First-principles data

In-site Ag in bixbyite In2O3 (In site type: 6 × O at mean 2.18 Å, spin polarization 0 μB at q = +2 and 1 μB at q = +1) was studied in HISS (remark: a lower electronic state was found; such values missed their lab check), where its relaxation energy (charge +2, from the geometry of charge +1) equals 1.03 eV, its Huang Rhys factor (charge +2, from the geometry of charge +1) equals 21, its effective phonon energy (charge +2, along the +2/+1 configuration coordinate) equals 46 meV, its relaxation energy (charge +1, from the geometry of charge +2) equals 1.12 eV, its Huang Rhys factor (charge +1, from the geometry of charge +2) equals 27 and its effective phonon energy (charge +1, along the +2/+1 configuration coordinate) equals 38 meV.
Within HSE06 on r2SCAN geometries, a Zn atom (bonded to 4 O at 1.88 to 2.04 Å) in a-Ga-Zn-O (cation ratio Ga:Zn = 1:2) (pristine, quenched model 5) (remark: such values missed their lab check; a learned potential made the glass) is found to have a quadrupole coupling C_Q of ⁶⁷Zn of -23.0 MHz.
The band of the rock of CH3 bonded to Ga (the lower in wavenumber of 2 such; 2 modes per cell) at the reacting site after the step Hf-O-H* + GaMe3 → Hf-O-GaMe2* + CH4 (earlier: HfCl4 binds at O-H and loses Cl as HCl, then H2O replaces the grafted group's Cl with OH, releasing HCl (three times)) on α-cristobalite SiO2(101) with 4.9 single silanols per nm² (1.6 nm² cell) was studied in DFT (PBEsol) (remark: not checked against measurements; the product may have lower forms), where its infrared intensity (per cell, field normal to the surface) equals 32 km/mol.
Within ωB97M-V//ωB97X-D3(BJ), the gas-phase protolysis Al(C2H5)F2 + HF → AlF3 + C2H6 is found to have a reaction enthalpy at 298 K of -167.1 kJ/mol, a Gibbs energy of reaction at 100 °C and 1 bar of -163.0 kJ/mol, a Gibbs energy of reaction at 200 °C and 1 bar of -162.1 kJ/mol, a Gibbs energy of reaction at 300 °C and 1 bar of -160.9 kJ/mol and a Gibbs energy of reaction at 400 °C and 1 bar of -159.7 kJ/mol.
Within r2SCAN on HSE06 geometries, F at an interstitial site complexed with Ga-site In in wurtzite GaN (charge 0, spin 1/2, about C1 symmetry, nucleus: Ga with 4 N at 1.91 to 1.94 Å, 1.91 Å from the atom with the most spin) (remark: this charge is never the stable one) is found to have a quadrupole coupling eQVzz/h of ⁶⁹Ga of 13.9 MHz and a net spin on the atom (in its Voronoi cell) of -0.002 electrons.
Within rev-vdW-DF2, Al(C2H5)3/Al3Ta(110) (Al termination, N(CH3)2 precoverage 2.9 nm⁻²) (A = 1.4 nm²) (remark: this method missed its lab check on clean surfaces; it may split as it lands; an adsorbed state may be short-lived; it binds differently on the clean surface) is found to have a change in adsorption energy from the clean surface (positive if weaker) of 0.78 eV.
The reaction O-H* + Ta(NtBu)(NEt2)3 → O-Ta(NtBu)(NEt2)2* + HNEt2 (first ligand exchange) on monoclinic ZrO2(001) with a bridging hydroxyl coverage of 7.5 OH/nm² (surface supercell of 1.07 nm²) was studied in r2SCAN+rVV10 (remark: crowded by its periodic images), where its zero-point correction to the activation barrier (from the adsorbed state) equals -0.02 eV and its zero-point correction to the transition-state energy (relative to the separated reactants) equals -0.03 eV.
Within r2SCAN meta-GGA, Si on La's site next to a vacancy of O in hexagonal La2O3 (P-3m1) (charge +1, on the O site with 4 La at 2.37 to 2.45 Å, atom: Si with 3 O at 1.71 to 1.74 Å, part of the defect) is found to have a Bader charge of Si (ground state) of 1.77 e.
The reaction PH3(g) → PH2* + H* (dissociative adsorption; PH2 goes to the Al atom and H to the N atom) at two bonded surface atoms (bare Al and bare N) on clean AlN(11-20) (1.07 nm² cell) was studied in HSE06-D3(BJ)//r2SCAN+rVV10 (remark: r2SCAN+rVV10 missed its lab check on barriers), where its activation barrier (from the adsorbed state) equals 1.20 eV, its transition-state energy (relative to the separated reactants) equals 0.03 eV and its reverse barrier equals 1.59 eV.
Within r2SCAN meta-GGA, Al-site Zn in AuAl2 (Fm-3m, cubic) (remark: not checked against measurements) is found to have a solution energy (against bulk Zn and bulk Al) of 0.53 eV.
Within rev-vdW-DF2, atomic Cl on the Al/Co-terminated CoAl(110) surface (1.5 Cl atoms/nm², most stable site) is found to have a largest displacement of a host atom of 0.13 Å and a strain energy of the host lattice of 0.14 eV.
Within HSE06 on r2SCAN geometries, an O atom (bonded to 1 In and 2 Ga; 3.76 Å from the defect) at interstitial H (charge +1; as a hydroxyl; nearest metals Ga at 2.4 Å, Zn at 2.6 Å, Ga at 2.7 Å, Ga at 2.9 Å and Zn at 3.0 Å) in amorphous mixed oxide of indium, gallium and zinc in the atomic proportions 1:3:2 (remark: such values missed their lab check; a learned potential made the glass) is found to have a quadrupole coupling C_Q of ¹⁷O of 5.89 MHz.
Within HSE06 + transition-state theory with r2SCAN prefactors, H at an interstitial site in amorphous In-Zn oxide (In:Zn = 1:2 at. ratio) (156-atom supercell, sample 6) (remark: a learned potential made the glass; the activation energy is too high, to judge by measurements) is found to have a log10 of the defect's diffusivity in cm²/s (charge +1, at 100 °C) of -16.4, a log10 of the defect's diffusivity in cm²/s (charge +1, at 200 °C) of -13.1, a log10 of the defect's diffusivity in cm²/s (charge +1, at 300 °C) of -10.9 and a log10 of the defect's diffusivity in cm²/s (charge +1, at 400 °C) of -9.3.
An O atom (bonded to 2 Ga and 1 Zn; 3.05 Å from the defect) at interstitial H (charge -1; as H on metal; nearest metals Zn at 1.6 Å, Zn at 1.7 Å, Zn at 2.7 Å, Zn at 2.9 Å and Zn at 3.0 Å) in a-Ga-Zn-O (cation ratio Ga:Zn = 1:5) was studied in r2SCAN meta-GGA (remark: not checked against measurements; a learned potential made the glass; usually not the lowest form at this charge; includes a lasting rearrangement of the glass; without the cell's charged background, about 0.2 eV higher per unit of positive charge; with the core hole its sign may differ), where its initial-state O 1s binding-energy shift (relative to its element's mean in the defect-free film) equals 0.05 eV and its initial-state O 1s binding-energy shift (relative to the same atom without the defect) equals -0.03 eV.
the decomposition of surface-bound CH3CH2I to surface-bound C2H5 and I on Ru(0001) with 11.8 coadsorbed F atoms per nm² (A = 1.02 nm²) was studied in harmonic transition-state theory on RPBE//rev-vdW-DF2 (remark: the barrier may be far too high, as the path may not begin at the reactant's lowest pose; only an estimate, as no saddle converged), where its log10 of the forward rate constant in s⁻¹ (200 °C) equals -14.8, its log10 of the forward rate constant in s⁻¹ (300 °C) equals -10.0, its log10 of the forward rate constant in s⁻¹ (400 °C) equals -6.6 and its log10 of the reaction probability per collision from the gas (300 °C, if the layer doesn't block it) equals -25.2.
Within r2SCAN meta-GGA, Ta-site Sn in TiTaN2 (I41/amd, tetragonal) (ordered alloy) (remark: not checked against measurements) is found to have a solution energy (against bulk Sn and bulk Ta) of 4.74 eV.